crystal; space group; case; functional; remark; energy of substitution [eV]
BaAgAuS2; C2/m, No. 12; copper-for-gold substitution (Cu_{Au}), substitution level 1/6; DFT-HSE06; doubtful: it includes the strain energy of another functional's geometry; -0.3
HfVS2Se2; -; indium-for-vanadium substitution (In_{V}) in a sheet, substitution level 1/6; SevenNet-0 (machine-learned potential); -; 0.8
PtPd3Ga4; R3, No. 146; indium-for-gallium substitution (In_{Ga}) (next to 6 Ga, 6 Pd and 1 Pt), substitution level 1/16; SevenNet-0 (machine-learned potential); -; 0.5
Heusler FeCo2Ge; -; molybdenum-for-cobalt substitution (Mo_{Co}), substitution level 1/16; SevenNet-l3i5 (machine-learned potential); -; 0.6
Rh3Pt; Pm-3m, No. 221; iron-for-rhodium substitution (Fe_{Rh}), substitution level 1/24; DFT-r2SCAN; -; -0.6
Ca2In5Ga; I4/mmm, No. 139; lead-for-indium substitution (Pb_{In}) (next to 4 Ca, 2 Ga and 6 In), substitution level 1/20; DFT-r2SCAN; -; 0.1
Yb5Ag3; Fmmm, No. 69; yttrium-for-ytterbium substitution (Y_{Yb}) (9-fold site), substitution level 1/20; DFT-r2SCAN; doubtful: it includes the strain energy of another functional's geometry; 0.4
SrCu2SiS4; I-42m, No. 121; germanium-for-silicon substitution (Ge_{Si}), substitution level 1/4; DFT-HSE06; -; 1.1
Ga4NAs2Sb; I-4; P substituting for N, 1 in 4; SevenNet-0+D3(BJ) (machine-learned potential); -; -1.2
WP2; Cmc21; Sc substituting for W, 1 in 12; DFT-r2SCAN; -; -0.9
TiRh3; P63/mmc, No. 194; iron-for-rhodium substitution (Fe_{Rh}), substitution level 1/18; DFT-r2SCAN; -; 0.6
Ti2InN; P63/mmc, No. 194; palladium-for-titanium substitution (Pd_{Ti}), substitution level 1/16; AM05; doubtful: it includes the strain energy of another functional's geometry; 2.3
Ca2PdNi3As4; P-4m2, No. 115; gold-for-palladium substitution (Au_{Pd}), substitution level 1/4; DFT-r2SCAN; -; 0.8
Bi2OS2; Ibam, No. 72; magnesium-for-bismuth substitution (Mg_{Bi}), substitution level 1/12; DFT-HSE06; doubtful: it includes the strain energy of another functional's geometry; -1.0
Bi2Si3O9; P63/m, No. 176; strontium-for-bismuth substitution (Sr_{Bi}), substitution level 1/4; SevenNet-0 (machine-learned potential); -; -2.6
BaMgGa; P4/nmm, No. 129; indium-for-magnesium substitution (In_{Mg}), substitution level 1/8; DFT-r2SCAN; -; -0.7